First-principles data

tetragonal Zr$_{3}$SiO$_{8}$ (space group I$\bar{4}$2m, #121), substitutional F impurity at the O site (F$_{\mathrm{O}}$), 8i position, fractional coordinates 0.19, 0.19, 0.16 | r²SCAN with HSE06 band edges (remark: further charges may be stable) | unpaired electrons (charge +1) 0.00 | unpaired electrons (charge 0) 1
ScI3 (space group R-3), Se on I's site | r²SCAN+rVV10 with HSE06 band edges | unpaired electrons (charge +1) 0.00 | unpaired electrons (charge 0) 1 | unpaired electrons (charge -1) 0.00
orthorhombic LuBiO$_{3}$ (space group Pnma, #62), substitutional Ni impurity at the Lu site (Ni$_{\mathrm{Lu}}$) | r²SCAN with HSE06 band edges | unpaired electrons (charge +1) 0.00 | unpaired electrons (charge 0) 1 | unpaired electrons (charge -1) 2 | unpaired electrons (charge -3) 0.00
NbSbO4 (space group Pna21), Ti on Nb's site | r²SCAN with HSE06 band edges | unpaired electrons (charge +1) 0.00 | unpaired electrons (charge 0) 1 | unpaired electrons (charge -1) 0.00
orthorhombic zinc selenite (ZnSeO$_{3}$) (space group Pnma, #62), substitutional C impurity at the O site (C$_{\mathrm{O}}$), crystallographic site 8d, x/a = 0.19, y/b = 0.08, z/c = 0.37 | r²SCAN with HSE06 band edges (remark: further charges may be stable) | unpaired electrons (charge +4) 0.00 | unpaired electrons (charge +2) 0.00 | unpaired electrons (charge 0) 0.00 | unpaired electrons (charge -1) 1 | unpaired electrons (charge -2) 0.00
LiNb3O8 (space group Cmcm), N on O's site, site 4c at 0 0.79 0.25 | r²SCAN with HSE06 band edges | unpaired electrons (charge +1) 2 | unpaired electrons (charge 0) 1 | unpaired electrons (charge -1) 0.00
monoclinic Li$_{4}$InAsO$_{6}$ (space group C2, #5), In-on-Li antisite (In$_{\mathrm{Li}}$), at (0, 0.67, 0), Wyckoff 2a | r²SCAN with HSE06 band edges (remark: further charges may be stable) | unpaired electrons (charge +2) 0.00 | unpaired electrons (charge +1) 1
La2Pd2O5 (space group P42/m), La on Pd's site | r²SCAN with HSE06 band edges (remark: further charges may be stable) | unpaired electrons (charge +1) 0.00 | unpaired electrons (charge 0) 1
tetragonal barium trisulfide (BaS$_{3}$) (space group P$\bar{4}$2$_{1}$m, #113), substitutional P impurity at the S site (P$_{\mathrm{S}}$), 2c (0, 0.5, 0.21) | r²SCAN+rVV10 with HSE06 band edges | unpaired electrons (charge +1) 0.00 | unpaired electrons (charge 0) 1 | unpaired electrons (charge -1) 0.00
hexagonal Sr$_{3}$SbBO$_{3}$ (space group P6$_{3}$/mmc, #194), substitutional C impurity at the Sb site (C$_{\mathrm{Sb}}$) | r²SCAN with HSE06 band edges | unpaired electrons (charge +2) 3 | unpaired electrons (charge +1) 2 | unpaired electrons (charge 0) 1 | unpaired electrons (charge -1) 0.00
monoclinic silver(I) permanganate (AgMnO$_{4}$) (space group P2$_{1}$/c, #14), substitutional Mo impurity at the Mn site (Mo$_{\mathrm{Mn}}$) | r²SCAN with HSE06 band edges | unpaired electrons (charge 0) 1 | unpaired electrons (charge -1) 0.00
orthorhombic LaZn$_{3}$As$_{3}$ (space group Pnma, #62), Zn-on-As antisite (Zn$_{\mathrm{As}}$), 4c (0.14, 0.25, 0.57) | r²SCAN with HSE06 band edges | unpaired electrons (charge +1) 0.00 | unpaired electrons (charge 0) 1
orthorhombic dimagnesium tricarbide (Mg$_{2}$C$_{3}$) (space group Pnnm, #58), substitutional B impurity at the C site (B$_{\mathrm{C}}$), at (0, 0, 0), Wyckoff 2a | r²SCAN with HSE06 band edges (remark: further charges may be stable) | unpaired electrons (charge 0) 1 | unpaired electrons (charge -1) 0.00
monoclinic Ca$_{4}$SiN$_{4}$ (space group P2$_{1}$/c, #14), N-on-Si antisite (N$_{\mathrm{Si}}$) | r²SCAN with HSE06 band edges | unpaired electrons (charge +1) 0.00 | unpaired electrons (charge 0) 1
InAlO3 (space group P63/mmc), interstitial Al | r²SCAN with HSE06 band edges (remark: further charges may be stable) | unpaired electrons (charge +3) 0.00 | unpaired electrons (charge +2) 1 | unpaired electrons (charge +1) 0.00
MgHgS2 (space group P3m1), Fe on Mg's site | r²SCAN with HSE06 band edges | unpaired electrons (charge +1) 5 | unpaired electrons (charge 0) 4